Simulation summary

When the band of the symmetric C-H stretch of CH3 bonded to Si (3 modes per cell) at the reacting site after the step O-H* + SiMe3(NMe2) → O-SiMe3* + HNMe2 on hydroxylated wurtzite ZnO(0001) (5.6 bridging OH/nm²) (simulation cell of 1.1 nm²) is calculated with PBEsol (remark: the slab has an unscreened polarization field; the product may have lower forms), the d_avg of the bonds involved in the stretching mode is 1.105 Å.
When an O atom (bonded to 2 In and 2 Ga; 3.37 Å from the defect) at an O vacancy holding one H (charge +1; as H on metal; the missing O was bonded to 3 In and 1 Ga; nearest metals Ga at 1.9 Å, In at 2.2 Å, In at 2.5 Å, In at 2.8 Å and In at 3.2 Å) in amorphous oxide of In and Ga in the atomic ratio 1:1 is calculated with LAK on r2SCAN geometries (remark: such values missed their lab check; a learned potential made the glass), the ¹⁷O quadrupolar coupling constant C_Q is 2.10 MHz.
When a suspended 1.21 nm diameter [2-1-10]-oriented nanowire of molybdenum phosphide (P-6m2) (26-atom Mo13P13 repeat unit) is calculated with PBEsol on rescaled r2SCAN geometries (remark: not checked against measurements), the formation energy per atom relative to the parent bulk crystal at 0 K is 0.770 eV/atom and the surface excess energy based on nominal area at 0 K is 2.63 J/m2.
We ran r2SCAN+rVV10 on a surface Cu atom (bonded to 9 Cu, and to C of the adsorbate; 0.1 Å above the adsorbate-free surface's top heavy atom; one of 6 alike) beside reacted InMe3 (split into CH3In (on Cu) and 2 × CH3 (on Cu)) on adsorbate-free Cu(111) (coverage 1.14 × 10¹⁴ cm⁻²) (remark: other products may be lower) and found that its shortest Cu–Cu bond is 2.49 Å, its d_max(Cu–Cu) is 2.56 Å and its Cu–C bond length to the adsorbate is 2.19 Å.
We ran r2SCAN ΔSCF on r2SCAN+rVV10 geometries on a C atom (bonded to 2 H, C and S) of intact adsorbed BuSH on bare TiN(100) surface (coverage 0.86 × 10¹⁴ cm⁻²) (remark: not checked against measurements; the hole is probably overscreened in this small cell) and found that its core-level C 1s binding-energy shift (relative to C bonded to 2 H, C and S in gaseous BuSH, after adding the adsorbate-free surface's work function) is -2.07 eV and its final-state (screening) part of the C 1s shift (relative to C bonded to 2 H, C and S in gaseous BuSH, after adding the adsorbate-free surface's work function) is -2.58 eV.
When missing O atom near the interface of amorphous Al2O3 with amorphous InGaZn4O7 (site with 1 Ga, 1 In and 1 Zn neighbors in amorphous InGaZn4O7, 3.8 Å away from interface 2) is calculated with TASK (remark: one site in one model; a metastable level in HSE06; the glass itself may hold the carrier; the defect moves or rebonds away from this site; a nearby site is lower; a lower state of another sort isn't counted; not converged with the cell's size; a lower structure may be missing; the same calculation in HSE06 missed its lab check), the thermodynamic transition level ε(+2/+1) relative to the valence band maximum of amorphous InGaZn4O7 is 0.97 eV.
We ran transition-state theory on r2SCAN+rVV10 on the reaction O-Si(nPr)Cl2* + H2O → O-SiCl2(OH)* + C3H8 (co-reactant's ligand exchange; following O-H* + Si(nPr)Cl3 → O-Si(nPr)Cl2* + HCl; the grafted Si is bonded to one O of the surface) on α-cristobalite SiO2(101) with 4.9 single Si-OH groups per nm² (surface supercell of 1.63 nm²) (remark: this method missed its lab check on barriers; a higher saddle may lie on the way) and found that its log10 of the number of barrier crossings per second per free site from the gas at 1 Torr, 100 °C is -18.0, its log10 of the number of barrier crossings per second per free site from the gas at 1 Torr, 200 °C is -13.9, its log10 of the number of barrier crossings per second per free site from the gas at 1 Torr, 300 °C is -11.3, its log10 of the number of barrier crossings per second per free site from the gas at 1 Torr, 400 °C is -9.4, its log10 of the rate constant in s⁻¹ from the adsorbed state at 100 °C is -16.6 and its log10 of the rate constant in s⁻¹ from the adsorbed state at 200 °C is -10.7.
When a vacancy–nitrogen defect pair (V_O–N_O) in alpha-alumina (charge-state-specific ground-state geometry) is calculated with HSE06 (remark: the supercell may bias an open shell's anisotropy; not checked against measurements), the (+1/0) charge transition level above the VBM at -1.5% hydrostatic volume change is 4.031 eV, the (+1/0) charge transition level above the VBM at +1.5% hydrostatic volume change is 4.137 eV, the defect level E(+1/0) − Ev, (001) biaxial strain of -2% is 3.945 eV, the defect level E(+1/0) − Ev, (001) biaxial strain of +2% is 4.027 eV, the (+1/0) charge transition level above the VBM at -1% strain under uniaxial stress along [100], most favorable defect orientation is 4.057 eV and the (+1/0) charge transition level above the VBM at +1% strain under uniaxial stress along [100], most favorable defect orientation is 4.093 eV.
When H⁺ fragment ion production via e⁻ + MoH2 → MoH + H⁺ + 2e⁻ in the gas phase is calculated with CCSD(T)//ωB97X-D3(BJ) (remark: not checked against measurements), the reaction threshold energy from thermochemistry at 0 K is 15.98 eV.
We ran ωB97M-V//ωB97X-D3(BJ) on gaseous SiH3O (name: siloxy radical) and found that its O 2p AO contribution to the ionized MO (vertical ionization) is 76 %, its H 1s AO contribution to the ionized MO (vertical ionization) is 21 % and its rms radius of the orbital vacated by ionization without geometry relaxation is 1.4 Å.
When the gas-phase dissociative ionization e⁻ + W(NtBu)2 → W(NtBu)⁺ + NtBu + 2 e⁻ is calculated with B2GP-PLYP-D3(BJ)//ωB97X-D3(BJ) (remark: not checked against measurements), the reaction threshold energy from thermochemistry at 0 K is 12.32 eV.
We ran ωB97M-V//ωB97X-D3(BJ) on the gas-phase dissociative ionization e⁻ + Zn(SiMe3)2 → Zn(SiMe3)⁺ + SiMe3 + 2 e⁻ (remark: not checked against measurements) and found that its reaction threshold energy from thermochemistry at 0 K is 8.64 eV.
We ran r2SCAN + T-matrix and Boltzmann transport on an antimony substitutional on aluminum (Sb_Al) in zinc blende aluminum phosphide (charge +2, defect conc. 1E20 cm-3, w/o free-carrier scattering) (remark: this method missed its lab check on dopants that give free carriers; the defect's scattering is probably a little low) and found that its average phonon-defect scattering rate at 1 THz due to force-constant changes only is 0.021 ns⁻¹, its average phonon-defect scattering rate at 1.5 THz due to force-constant changes only is 0.15 ns⁻¹, its average phonon-defect scattering rate at 2 THz due to force-constant changes only is 0.54 ns⁻¹, its average phonon-defect scattering rate at 3 THz due to force-constant changes only is 4.0 ns⁻¹, its average phonon-defect scattering rate at 4 THz due to force-constant changes only is 26 ns⁻¹ and its average phonon-defect scattering rate at 6 THz due to force-constant changes only is 17 ns⁻¹.
We ran HSE06 on a hydrogen–vacancy defect pair (H_i–V_C) in 4H-silicon carbide (4H polytype, charge 0, spin 1/2, on the quasi-cubic site of C, about Cs symmetry, nucleus: Si with 1 H at 1.56 Å and 3 C at 1.86 to 1.88 Å, 3.26 Å from the atom with the most spin) (remark: the isotropic part lacks core polarization) and found that its ²⁹Si A-tensor principal component of least magnitude is -135 MHz, its ²⁹Si principal hyperfine coupling constant (intermediate in magnitude) is -136 MHz and its largest-magnitude principal component of A(²⁹Si) is -203 MHz.
We ran HSE06 on an O vacancy holding one H (charge 0; as H on metal; the missing O was bonded to 1 In, 1 Ga and 1 Zn; nearest metals Zn at 1.8 Å, Ga at 1.8 Å, In at 2.5 Å, Ga at 3.1 Å and Zn at 3.2 Å) in amorphous In-Ga-Zn oxide (In:Ga:Zn = 1:3:2) (remark: not checked against measurements; a learned potential made the glass) and found that its energy of charge state q minus the mean energy of states q−1 and q+1 (q is never stable when positive) is 0.78 eV.
When SrCu2Si2 (I4/mmm) (at the r2SCAN equilibrium geometry) is calculated with r2SCAN + SOC, the a-axis ρ₀λ figure of merit in the constant-mean-free-path approximation is 13.9 ×10⁻¹⁶ Ω m², the ρλ along the c axis at constant λ is 10.4 ×10⁻¹⁶ Ω m² and the ρ×λ figure of merit (constant mean free path, from the isotropic average of the conductivity tensor) is 12.5 ×10⁻¹⁶ Ω m².
We ran transition-state theory on PBE0-D3(BJ) on the gas-phase reaction GaCl2(NiPr2) → GaHCl2 + iPrN=CMe2 (remark: not checked against measurements) and found that its log10 k∞ (s⁻¹) at 200 °C is -2.8, its log10 k∞ (s⁻¹) at 300 °C is 0.0 and its log10 k∞ (s⁻¹) at 400 °C is 2.1.
When the aqueous conversion of [La(OH)2(H2O)5]⁺ (distorted pentagonal bipyramidal, singlet) to [La(OH)2(H2O)3]⁺ (square pyramidal, singlet) (balanced by liquid water) is calculated with r2SCAN-D4/SMD//B3LYP-D4 with no outer waters (remark: not checked against measurements), the standard Gibbs free energy change at 25 °C is -7.2 kJ/mol.
When interstitial Pd in amorphous Ta4N5 (largest interstitial voids as initial sites, relaxed, arithmetic mean over sites) is calculated with PBEsol on r2SCAN geometries (remark: not checked against measurements; a learned potential made the glass; the glass settled further at some sites), the solution energy with bulk palladium as the reference state is 0.35 eV.
When the aqueous cleavage of the Ti-N bond of Ti(NH2)3-NHTi(NH2)3 (a cluster model of a nitrogen-rich nitride of Ti) by acid hydrolysis with H3O⁺ (hydrolysis reaction, 3 additional explicit waters, etchant concentration 1 mol/L) is calculated with ωB97M-V/SMD//B3LYP-D4 (remark: this method missed its lab check; includes the metal's uptake of water; the metal may hold too few waters; forms with a further bridge, which can be much lower, were left out), the electronic energy of the entrance-channel complex relative to the separated-reactant asymptote is -555.6 kJ/mol, the ZPE-uncorrected electronic energy of the Ti–N scission saddle point relative to the separated-reactant limit is -503.9 kJ/mol and the electronic energy of the post-reactive complex measured from the reactants at infinite separation is -548.2 kJ/mol.
We ran PBE0-D3(BJ)/SMD//B3LYP-D4 on the aqueous cleavage of the Ge-Ge bond of Ge(SiH3)2(OH)-GeH3 (a cluster model of SiGe) by water (3 further explicit waters, in pure water, an alternative to the lowest path found, direct path with no adduct) (remark: this method missed its lab check; the vibrations don't confirm a saddle; ωB97M-V's barriers for Ge and SiGe are far above those from measured etch rates) and found that its activation free energy at 25 °C (largest rise from the reactants or any earlier minimum) is 143.9 kJ/mol.
We ran PBE0-D3(BJ) on r2SCAN+rVV10 geometries on the reaction Si-O + H2O → Si-OH + H-O of one molecule with one Si-O bond in Na2Si2O5 in non-crystalline form (for cleavage of one typical 1.58 Å bond between the Si under attack (bound to 4 O) and the departing O (bound to 1 Si and 3 Na, at 92°, 108° and 132° to that bond)) (remark: not checked against measurements; a learned potential made the glass; other bonds change too; the search is unsure in glasses with a metal) and found that its initial-state energy (molecule next to the bond) referenced to the free gas and the bare glass is 0.23 eV.
When gaseous BCl2(OtBu) (name: (tert-butoxy)dichloroborane) is calculated with B2GP-PLYP-D3(BJ)//ωB97X-D3(BJ) (remark: not checked against measurements; the ion is at best metastable; a dipole-bound anion wouldn't show in this basis), the adiabatic EA is -0.35 eV.
When silicon (Fd-3m) (fully relaxed (111)[-1-12] shear deformation) is calculated with r2SCAN (remark: past the first instability in r2SCAN), the stiffness of the softest long-wavelength acoustic mode at a shear strain of 24.5% is -4.6 GPa.